{"formula": "Pb3TiO6 (lead titanium oxide)", "sg": "P4bm", "case": "share: 17", "xc": "PBE0 with 17% exact exchange", "band gap by PBE0 with 17% exact exchange [eV]": 2.32}